* cubic TiPtGe(110)/hexagonal WSe2(0001) interface: r²SCAN+rVV10 interface separation energy 0.726 J/m², d_min (film–substrate) 2.60 Å, interface dipole Δ 0.218 eV
* Pm-3m SrTiO3(110) on P-4m2 Ga2AsP(100) [zincblende (110)], fit 4: r²SCAN+rVV10 interface separation energy 0.743 J/m², d_min (film–substrate) 1.62 Å, interface dipole Δ -0.274 eV
* tetragonal ZnGa2Te4(100)/cubic ZnTe(100) interface: r²SCAN+rVV10 interface separation energy 1.29 J/m², d_min (film–substrate) 2.58 Å, interface dipole Δ -0.455 eV
* orthorhombic Ca2Sn(001)/tetragonal Ag2BaGeS4(110) interface, lattice match 2: r²SCAN+rVV10 interface separation energy 1.99 J/m², d_min (film–substrate) 2.56 Å, interface dipole Δ -0.931 eV
* hexagonal NbSe2(0001)/cubic CeO2(111) interface: r²SCAN+rVV10 (remark: this method failed a lab check: work of separation) interface separation energy 0.391 J/m²
* F-43m GaAs(110) on Cm ScAl3N4(010) [wurtzite (11-20)]: r²SCAN+rVV10 interface separation energy 1.07 J/m², d_min (film–substrate) 1.91 Å, interface dipole Δ 1.21 eV
* orthorhombic ScAlN2(100) [wurtzite (11-20)]/hexagonal K3As(0001) interface: r²SCAN+rVV10 interface separation energy 0.460 J/m², d_min (film–substrate) 2.60 Å, interface dipole Δ 1.08 eV
* double perovskite Ca3WO6(001)/trigonal MgBe2N2(10-11) interface: r²SCAN+rVV10 interface separation energy 1.15 J/m², d_min (film–substrate) 1.62 Å, interface dipole Δ 0.181 eV
* orthorhombic Ca3VN3(001)/cubic Si(110) interface, lattice match 2: r²SCAN+rVV10 interface separation energy 2.21 J/m², d_min (film–substrate) 1.81 Å, interface dipole Δ -2.31 eV
* tetragonal AlGaAs2(100) [zincblende (110)]/cubic HfO2(110) interface: r²SCAN+rVV10 interface separation energy 1.25 J/m², d_min (film–substrate) 1.71 Å, interface dipole Δ 2.54 eV
* R3c BaB2O4(11-20) on Fd-3m Ge(111): r²SCAN+rVV10 interface separation energy 0.878 J/m², d_min (film–substrate) 1.91 Å, interface dipole Δ -2.54 eV
* monoclinic MoO2(010)/α-B6O(0001) interface: r²SCAN+rVV10 (remark: this method failed a lab check: work of separation) interface separation energy 4.19 J/m²
* R-3m CuAlO2(01-12) on F-43m AgI(100): r²SCAN+rVV10 interface separation energy 0.358 J/m², d_min (film–substrate) 2.56 Å, interface dipole Δ -0.647 eV
* spinel MgSc2S4(110)/anosovite-type Ta3N5(001) interface: r²SCAN+rVV10 interface separation energy 0.925 J/m², d_min (film–substrate) 2.19 Å, interface dipole Δ 0.556 eV
* Fm-3m NdN(100) on F-43m GaAs(100): r²SCAN+rVV10 interface separation energy 1.16 J/m², d_min (film–substrate) 1.96 Å, interface dipole Δ -2.10 eV
* fcc Cu(111)/β-Mg2Si(111) interface: r²SCAN+rVV10 (remark: this method failed a lab check: work of separation) interface separation energy 1.72 J/m²
* rhombohedral Zr3O(0001)/cubic Laves phase MgCu2(111) interface: r²SCAN+rVV10 interface separation energy 3.65 J/m², d_min (film–substrate) 2.56 Å, Φ(Zr3O) − Φ(MgCu2) -0.125 eV
* cuprite Cu2O(111)/orthorhombic CaH2(001) interface: r²SCAN+rVV10 interface separation energy 1.38 J/m², d_min (film–substrate) 1.50 Å, interface dipole Δ 1.64 eV
* rhombohedral RbSmSe2(10-14)/cubic Ge(100) interface: r²SCAN+rVV10 interface separation energy 0.793 J/m², d_min (film–substrate) 2.54 Å, interface dipole Δ -1.15 eV
* trigonal Ta2C(01-11)/face-centered cubic Au(110) interface, lattice match 4: r²SCAN+rVV10 interface separation energy 2.94 J/m², d_min (film–substrate) 2.24 Å, Φ(Ta2C) − Φ(Au) -0.526 eV
* cubic GaAs(100)/tetragonal AgLaOS(001) interface: r²SCAN+rVV10 interface separation energy 1.59 J/m², d_min (film–substrate) 2.30 Å, interface dipole Δ 0.0251 eV
* α-Ti3AlC2(0001)/tetragonal Pt3Ge(211) interface: r²SCAN+rVV10 interface separation energy 4.98 J/m², d_min (film–substrate) 2.44 Å, Φ(Ti3AlC2) − Φ(Pt3Ge) -0.599 eV
* orthorhombic NaAlF4(010)/cubic PbSe(110) interface: r²SCAN+rVV10 interface separation energy 0.319 J/m², d_min (film–substrate) 2.86 Å, interface dipole Δ -0.854 eV
* film of K(110) on Ti-terminated Ti2AlC(0001): r²SCAN+rVV10 work of interfacial separation per unit area 1.06 J/m², W_adh (upper limit 2 × metal surface energy) 0.265 J/m², wetting angle θ 0 deg, separation between the metal and substrate slabs 3.35 Å